Calculated properties

Q: What does PBEsol on r²SCAN geometries give for Nb on Si's site (2.5 Å into the amorphous SiO2 from the electrode's outer plane; nearest its centre are Nb at 0.0 Å, O at 1.8 Å and O at 1.9 Å) in a stack of sandwich of non-crystalline SiO₂ between ruthenium (0001) slabs enriched in oxygen by 1.1 atoms per nm² (remark: atoms' shifts narrowly missed their lab check; one small model of the interface)?
A: The initial-state O 1s binding energy shift due to the defect, for a single atom 1.8 Å from the defect centre is 0.91 eV, the initial-state contribution to the defect-induced O 1s binding-energy shift ΔE_B of an individual atom 1.9 Å from the defect center (algebraically lower of 2 distinct shifts at that distance) is 0.18 eV, the defect-induced ΔE_B(O 1s) (initial state, one atom 1.9 Å from the defect center, higher of 2 distinct values there) is 0.29 eV, the initial-state O 1s binding energy shift due to the defect, for a single atom 2.0 Å from the defect centre is 0.74 eV, the initial-state Ru 3d binding energy shift due to the defect, for a single atom 2.8 Å from the defect centre is -0.13 eV and the initial-state Ru 3d binding energy shift due to the defect, for a single atom 2.9 Å from the defect centre is -0.13 eV.

Q: What does HSE06 on r²SCAN+rVV10 geometries give for beryllium-doped HfO₂ in the polar Pca2_1 phase, Be on 3.12% of cation sites with compensating V_O on 1.56% of O sites ((111) thin film, in-plane biaxial strain -2%, one Hf₃₁BeO₆₃ quasirandom supercell, homogeneous ferroelectric switching along the polar/spacer layer-exchange path) (remark: not checked against measurements)?
A: The switching barrier E_b is 40.8 meV per formula unit.

Task: estimate the ωB97M-V/SMD//B3LYP-D4 result for the aqueous-phase oxidation of Si(OH)F₂-GeH₃ (a cluster representing SiGe) at the Si-Ge bond by the HO₂⁻ ion (multistep oxidation in 1 M etchant with 3 extra explicit solvent waters) (remark: this method missed its lab check; another of the molecules may react from a side branch more easily; rough, as its top isn't a saddle; ωB97M-V's barriers for Ge and SiGe are far above those from measured etch rates).
Answer: ΔG‡ at 25 °C (maximum rise in G from the reactants or any prior minimum) 47.3 kJ mol⁻¹ and per-bond log10 TST rate (rate in s⁻¹) for 1 M etchant at T = 25 °C 4.5

Q: What does r²SCAN ΔSCF on r²SCAN+rVV10 geometries give for a surface Rh atom (bonded to 9 Rh, and to N of the adsorbate; 0.1 Å above the adsorbate-free surface's top heavy atom; one of 3 alike) beside the adsorbed product of the step NMe2* → NMe* + CH3* (earlier: NMe2 is adsorbed alone) on clean Rh(111) (θ = 1.01 nm⁻²) (remark: its lab check passed, but had no case like this; the product may have lower forms)?
A: The BE(Rh 3d5/2) relative to the Fermi edge with single-line experimental calibration is 307.21 eV, the Rh 3d5/2 CLS relative to the substrate component is -0.01 eV, the initial-state contribution to the Rh 3d5/2 core-level shift relative to the substrate peak is -0.15 eV and the ΔBE_final(Rh 3d5/2) vs. substrate peak is 0.14 eV.

Q: What does HSE06 hybrid DFT give for a V_N–2F complex near the SiO₂/GaN(11̄00) interface (0.5 angstroms inside the GaN from interface 1) (remark: one site in one model; includes a wider rearrangement of the stack; the carrier is trapped on other atoms nearby; not checked against measurements)?
A: The E_bind(2 F) referenced to free atoms, positive for binding, q = 0 for both initial and final states is 9.26 eV.

Q: What does RPBE ΔSCF on r²SCAN+rVV10 geometries give for an N atom (in C10H31N5Ta, which has no bond to the surface; bonded to 2 C and Ta; N-C 1.45 Å, N-Ta 1.99 Å; one of 3 alike) of reacted Ta(NMe2)5 (turned into C10H31N5Ta (with H from the slab, with no bond to the surface)) on Ru(0001) with one fcc-bound H atom per top-layer Ru atom (θ = 0.99 nm⁻²) (remark: not checked against measurements; other products may be lower; the hole is probably overscreened in this small cell; a charge-transfer final state, so the main line may lie higher)?
A: The core-level N 1s binding-energy shift (relative to N bonded to 2 C and Ta in gaseous Ta(NMe2)5, a mean over 5 such atoms, after adding the adsorbate-free surface's work function) is 1.90 eV.

Task: estimate the r²SCAN molecular dynamics result for one impact of a neutral 50 eV Ar atom on pristine monoclinic HfO₂(1̄11) (impact at θ_i = 55°, aimed 1.49 Å off O lying 0.6 Å below the top and 0.70 Å off Hf lying 0.9 Å below the top, slab held at 0 K, depths counted downward from the highest host atom, negative above it) (remark: one trajectory, not a mean).
Answer: potential energy change at 0.8 fs -0.02 eV, potential energy change at 5 fs -0.03 eV, potential energy change at 9.2 fs -0.02 eV, potential energy change at 13.4 fs 0.00 eV, potential energy change at 17.6 fs 0.03 eV and potential energy change at 21.7 fs 0.06 eV

Task: estimate the binary-encounter-Bethe (BEB) theory on G0W0 levels//ωB97X-D3(BJ) result for gaseous TiCl3(OEt) (name: trichloro(ethoxo)titanium) (remark: not checked against measurements).
Answer: σ_max (total electron-impact ionization) 20.8 Å² and energy of the electron-impact ionisation cross-section maximum 74 eV

Q: What does a mean-field microkinetic model on RPBE//rev-vdW-DF2 (worse than guessing on published processes) give for thermal ALD of RuAl on Al/Ru-terminated RuAl(110) from Ru(Me-amd)2(CO)2, then Al(CH3CH(CH2)CH3)3 (doses: 10 Pa for 2 s then 100 Pa for 10 s, with 5 s purges, Me-amd: N,N'-dimethylacetamidinate) (remark: this model missed its lab check; the precursor already loosens a ligand as it lands; the model has no sink for the precursor's carbon, so any that stays limits growth; no growth of RuAl, with solid AlN favoured; that may be false, as this functional puts deposition too far uphill)?
A: The net Al growth per cycle at 100 °C is 0.00 atoms/nm² and the net Ru growth per cycle at 100 °C is 0.00 atoms/nm².

Q: What does DD-PBE0 on HSE06 geometries give for the vacancy-S pair (Vac(O)–S(O)) in α-quartz SiO₂ (charge -1, spin 1/2, about C1 symmetry, nucleus: S with 2 Si at 2.07 to 2.15 Å, part of the defect, 2.15 Å from the atom with the most spin) (remark: a lower, rearranged state exists; the isotropic part lacks core polarization)?
A: The ³³S hfcc a_iso is -3.54 MHz and the ³³S axial hyperfine coupling constant b (where A∥ = a + 2b) is 1.02 MHz.

Task: estimate the r²SCAN ΔSCF result for the O atom (of those within 4 Å) whose 1s level changes most at interstitial H (charge -1) in amorphous InGaZnO_x (In/Ga/Zn molar ratio 1/4/1) (remark: not checked against measurements; a learned potential made the glass; without the cell's charged background, about 0.2 eV higher per unit of positive charge; some sites include a lasting rearrangement of the glass; most sites probably have a lower form).
Answer: mean O 1s binding-energy shift of the 4 sites coordinated by 1 In and 2 Ga, referenced to the mean for O in the defect-free film -0.52 eV and O 1s XPS binding-energy shift from the element's average in the defect-free film (mean over the 4 sites with a bonding environment of 1 In, 2 Ga and 1 Zn) -0.22 eV

Q: What does PBEsol ΔSCF on HSE06 geometries give for a Si atom (bonded to 4 O at 1.58 to 1.80 Å; 2.6 Å from the defect's centre; 3.8 Å into the amorphous SiO2 from the interface) at an O vacancy (charge +2; 5.4 Å into the amorphous SiO2 from the interface) in a stack of 4H-SiC(11̄00)/SiO₂ interface structure (remark: atoms' shifts narrowly missed their lab check; one small model of the interface; a final state kept from drawing electrons into an empty level; the frozen core made Si's shifts 12% too large in test molecules; includes this model's interface dipole)?
A: The Si 2p binding energy shift with respect to the average in the interior of defect-free 4H-SiC is 4.57 eV, the initial-state (IS) core-level shift ΔE_IS of Si 2p, with the mean binding energy inside defect-free 4H-SiC taken as zero is 3.23 eV and the Si 2p CLS, final-state part (ref. mean line inside defect-free 4H-SiC) is 1.34 eV.